First-principles data

compound, symmetry, case, functional, remark, result
Mg5ZnS2Se2Te2, P1, -, DFT-LDA, -, CBM effective mass 0.18 m₀
AsSCl, "P3m1, No. 156", on the lattice of SbSCl, HSEsol, -, computed Eg 1.69 eV
InAl₂GaAsSb₃, "Pm, No. 6", -, DFT (PBEsol), -, volume 28.6 Å3/atom
RuPdGa₂, "P4/mmm, No. 123", -, PET-MAD-S 1.6 (machine-learned potential), -, "elastic constant C44 88.68 GPa; νH 0.300; speed of sound (longitudinal, polycrystalline) 5.350 km/s; speed of sound (shear waves, polycrystal) 2.857 km/s; Debye temperature from elastic constants 396.3 K"
Hf₂ZrS₂Se₄, "C2/m, No. 12", -1% biaxial strain in the (001) plane, r2SCAN+D3(BJ), -, lattice parameter a 13.73 Å; cell length b 3.686 Å; lattice constant c 8.907 Å; mass density 6.331 g/cm³; average nearest-neighbor distance ⟨dNN⟩ 2.608 Å; d_min(Hf–first shell) 2.534 Å
Na₃NbS₂Se₂, "Fmm2, No. 42", -, DFT-LDA, -, ΔEf -1.05 eV/atom
GeSi5, I-4m2, -0.8% uniaxial strain along [001], PBEsol on HSE06 bands with spin–orbit coupling, doubtful, "spherically averaged electron mobility μn (300 K) 1933 cm²/Vs; electron mobility parallel to the applied stress at 300 K 404.4 cm²/Vs; average electron mobility perpendicular to the stress at 300 K 2697 cm²/Vs; μh (300 K, directional average) 1571 cm²/Vs; hole mobility parallel to the applied stress at 300 K 1563 cm²/Vs; 300 K mobility of holes averaged over directions perpendicular to the stress 1575 cm²/Vs"
LuAuTe₂, "R3̄m, No. 166", on the lattice of ScAuTe2, HSE06 hybrid DFT, -, "computed direct gap Eg,dir 1.838 eV"
InHI, "Immm, No. 71", -, AFQMC, -, crystal binding energy relative to isolated atoms 2.442 eV/atom
Cu₄SiGeSe₆, "Cm, No. 8", -, r2SCAN meta-GGA, without LO-TO splitting, ω_max(Γ) 413 cm-1
Ba₂AgAuP₂, "P6̄m2, No. 187", on the lattice of Ba2AgAuAs2, HSE06 hybrid DFT, -, computed Eg 0.00 eV
AgCu, P4/mmm, -, AM05, -, Debye temperature from elastic constants 289.4 K